{"formula": "Y2CTe", "sg": "R-3m", "xc": "r²SCAN", "perceptual lightness L*": 67, "CIE a*": -5, "colour coordinate b*": 12, "chroma C*": 13}
{"formula": "MgScTiS4", "sg": "Imma", "xc": "HSE", "calculated E_gap [eV]": 1.3}
{"formula": "AuGaSn", "sg": "P-1", "xc": "r²SCAN", "real part ε1 of the complex permittivity for 633 nm light": -14, "ε″(633 nm)": 36}
{"formula": "V5Cr4Fe", "sg": "P4/mmm", "xc": "r²SCAN", "unscreened plasma energy of the conduction electrons [eV]": 4.86, "minimum principal-axis bare plasma energy ħω_p,min [eV]": 4.14, "lowest plasmon energy ħω_pl [eV]": 10.43, "solar absorptance αs (opaque) [%]": 42, "VLT (10 nm film) [%]": 15, "spectral width of the hyperbolic regime [eV]": 0.00}
{"formula": "CaScAgIn", "sg": "F-43m", "xc": "r²SCAN", "second-order elastic constant C11 [GPa]": 69.6, "second-order elastic constant C12 [GPa]": 52.4, "second-order elastic constant C44 [GPa]": 39.6}
{"formula": "CsAgBrF", "sg": "P63mc", "xc": "r2SCAN+rVV10", "average Bader volume per Cs atom [Å³]": 36.7, "average Bader volume per Ag atom [Å³]": 24.8, "average Bader volume per Br atom [Å³]": 35.5, "average Bader volume per F atom [Å³]": 17.5}
{"formula": "Co3Rh2Ga8", "sg": "Cmmm", "xc": "r²SCAN", "unscreened plasma energy of the conduction electrons [eV]": 4.50, "minimum principal-axis bare plasma energy ħω_p,min [eV]": 3.45, "lowest plasmon energy ħω_pl [eV]": 15.88, "plasmonic quality factor −ε1/ε2 at 633 nm": 0.34, "solar absorptance αs (opaque) [%]": 40, "VLT (10 nm film) [%]": 32}
{"formula": "Pd2Au3", "sg": "Cmcm", "xc": "r²SCAN", "electric field gradient Vzz at Pd [×10²¹ V/m²]": 0.60, "quadrupole asymmetry parameter for palladium": 0.53, "size of the Pd NMR quadrupolar coupling CQ [MHz]": 9.55, "highest nuclear quadrupole resonance frequency of palladium [MHz]": 2.73}
{"formula": "C12H13CuNO3", "sg": "P-1", "xc": "r2SCAN+rVV10", "formation energy per atom [eV per atom]": -0.2}
{"formula": "Co6NiRh", "sg": "P-6m2", "xc": "r²SCAN", "V/N [Å3/atom]": 11}
{"formula": "SmRh6Ge4", "sg": "P-6m2", "xc": "r²SCAN", "number of electrons in occupied 4p states per Ge atom": 2.7, "barycentre of the filled part of the Ge 4p band referenced to the Fermi energy [eV]": -4.08}
{"formula": "YNi4Sn", "sg": "Cmmm", "xc": "r²SCAN", "orbital-resolved DOS at EF for Y 4d (eV⁻¹ per Y atom)": 0.57, "orbital-resolved DOS at EF for Ni 3d (eV⁻¹ per Ni atom)": 0.79, "orbital-resolved DOS at EF for Sn 5s (eV⁻¹ per Sn atom)": 0.055, "orbital-resolved DOS at EF for Sn 5p (eV⁻¹ per Sn atom)": 0.43}